Q: What does AM05 give for rhombohedral silicon carbide (R3m, rhombohedral)?
A: The E_form is 0.41 eV/atom.
Measurements on SiC (phase not stated) find a formation enthalpy of -65.3 kJ/mol (298 K, marked uncertain).

Q: What does DFT (PBEsol) give for Co4TiZrSi4 (C2/m)?
A: The electronic density of states near the Fermi level (within about 0.2 eV) is 0.521 states/eV per atom.